Simulation summary

r2SCAN+rVV10 run on CuAu-type In₀.₅Ga₀.₅As finished: elastic shear modulus = 36 GPa, Young's modulus of elasticity = 91 GPa
r2SCAN run on Ta₂₇Fe₂₄Si (space group R-3m) finished: elastic shear modulus = 98 GPa, Young's modulus of elasticity = 254 GPa
r2SCAN run on HgBe₄Te₅ (space group I-4) finished: elastic shear modulus = 34 GPa, Young's modulus of elasticity = 85 GPa
r2SCAN run on Li₃InV₂O₈ (space group P1) finished: elastic shear modulus = 19 GPa, Young's modulus of elasticity = 50 GPa